Calculated properties

At the r2SCAN on r2SCAN+rVV10 geometries level, a surface Ge atom (bonded to 3 Ge, and to N of the adsorbate; 0.6 Å below the adsorbate-free surface's top heavy atom; one of 2 alike) beside intact adsorbed Hf(NMe2)4 on bare Ge(100) p(2×2) surface with tilted dimers (adsorbate coverage of 0.78 per nm²) shows a Q_Bader of Ge (ground state) of 0.30 e and a Bader atomic charge q(Ge) in the core-hole final state, hole charge counted of 0.09 e.